According to r2SCAN+rVV10, the 193Ir Mössbauer spectrum of Ba2NiIr (R3m) has a δ_IS (Ir, rel. to Ir metal) of 2.27 mm/s.

According to DFT-r2SCAN, 193Ir Mössbauer spectroscopy of tetragonal IrMnCeSi2 (I-4m2, No. 119) has a δ_IS (Ir, rel. to Ir metal) of 0.18 mm/s.

At the DFT-r2SCAN level, the 193Ir Mössbauer spectrum of SrIrSn (C2/m) shows a δ_IS (Ir, rel. to Ir metal) of 0.26 mm/s.

At the DFT-r2SCAN level, the 193Ir Mössbauer spectrum of Mg4IrBi (C2/c) shows a δ_IS (Ir, rel. to Ir metal) of 0.38 mm/s.